Simulation summary

Ir15Ga16 (Cmmm), (110) surface by r²SCAN -> surface energy σ 1.5 J/m²
HfPdBa2O6 (Fm-3m) by r²SCAN -> computed band gap 1.5 eV
Mg2TcB6F24 (P-1) by r2SCAN+rVV10 (remark: the magnetic order is undecided) -> net spin moment 0.2 Bohr magnetons per atom
Pt4Tc (I4/m) by r²SCAN -> shear modulus μ 100 GPa, tensile modulus 267 GPa